DFT-PBEsol run on Fe grown pseudomorphically on Mo(110) (remark: the same calculation in r2SCAN+rVV10 missed its lab check on wetting) finished: incremental formation energy per atom of layer 1 vs. unstrained bulk metal (negative values indicate wetting) = 0.07 eV, formation energy per atom of monolayer 2 relative to the unstrained bulk metal = 0.12 eV, formation energy per atom of monolayer 3 relative to the unstrained bulk metal = 0.28 eV, Δγ = (EML/sub − E_sub − N E_bulk)/A = 0.16 J m-2, binding energy per atom of the first monolayer relative to free atoms (positive = bound) = 5.59 eV, energy change per atom on swapping the first monolayer with the substrate's outermost layer = 0.35 eV
rev-vdW-DF2 run on pseudomorphic Zn on Al(110) (remark: the same calculation in r2SCAN+rVV10 missed its lab check on wetting) finished: incremental formation energy per atom of layer 1 vs. unstrained bulk metal (negative values indicate wetting) = -0.10 eV, formation energy per atom of monolayer 2 relative to the unstrained bulk metal = 0.07 eV, Δγ = (EML/sub − E_sub − N E_bulk)/A = -0.13 J m-2, binding energy per atom of the first monolayer relative to free atoms (positive = bound) = 1.20 eV, energy change per atom on swapping the first monolayer with the substrate's outermost layer = 0.13 eV
r²SCAN+rVV10 run on pseudomorphic Ru on Re(0001) (remark: this method missed its lab check on wetting) finished: incremental formation energy per atom of layer 1 vs. unstrained bulk metal (negative values indicate wetting) = -0.33 eV, formation energy per atom of monolayer 2 relative to the unstrained bulk metal = 0.31 eV, formation energy per atom of monolayer 3 relative to the unstrained bulk metal = 0.01 eV, Δγ = (EML/sub − E_sub − N E_bulk)/A = -0.80 J m-2, binding energy per atom of the first monolayer relative to free atoms (positive = bound) = 7.00 eV, energy change per atom on swapping the first monolayer with the substrate's outermost layer = 0.30 eV
RPBE run on Co grown pseudomorphically on Fe(100) (remark: the same calculation in r2SCAN+rVV10 missed its lab check on wetting) finished: incremental formation energy per atom of layer 1 vs. unstrained bulk metal (negative values indicate wetting) = -0.06 eV, formation energy per atom of monolayer 2 relative to the unstrained bulk metal = 0.04 eV, formation energy per atom of monolayer 3 relative to the unstrained bulk metal = 0.02 eV, Δγ = (EML/sub − E_sub − N E_bulk)/A = -0.12 J m-2, binding energy per atom of the first monolayer relative to free atoms (positive = bound) = 4.41 eV, energy change per atom on swapping the first monolayer with the substrate's outermost layer = -0.11 eV